r²SCAN molecular dynamics gives the recoil ejection of HfF from the surface of amorphous HfO2 with fluorine, reconstructed (kick along the outward normal to the group HfF as a whole with ligands that it shared with its neighbours, which has 4 Hf-O, 2 Hf-F and 1 F-Hf bonds to the surface and whose Hf lies 3.49 Å below the highest atom, 1.19 nm² cell at 0 K, one trajectory after a recoil of 26.12 eV) (remark: a learned potential made the glass) a HfF3O exit angle relative to the normal as it clears the surface of 17 degrees, a lateral center-of-mass kinetic energy of HfF3O upon detachment from the surface of 0.31 eV, a KE_rot + KE_vib of HfF3O as it clears the surface of 1.76 eV, a lattice kinetic energy as the departing HfF3O clears the slab of 4.72 eV and a largest substrate-atom displacement u_max at the instant the emitted HfF3O gets clear of 2.49 Å.